DFT (PBEsol) run on V2Fe (Fddd) finished: lowest zone-centre optic mode frequency (negative when imaginary) = 111.0 1/cm
AFQMC run on InP finished: cohesive energy per atom = 3.390 eV per atom; vs experiment: cohesive energy 3.36 eV per atom (zincblende)
r²SCAN+D3(BJ) run on MgTe (R-3m), -1% uniaxial strain along [11-20] finished: theoretical minimum direct band gap = 2.845 eV; vs experiment: unstrained MgTe (zincblende, F-43m): band gap 3.4 eV (direct, low temperature)
r²SCAN+D3(BJ) run on InGa2Te2Se (Cm), (001) in-plane biaxial strain of -3% finished: largest Se–ligand distance in the first coordination shell = 2.648 Å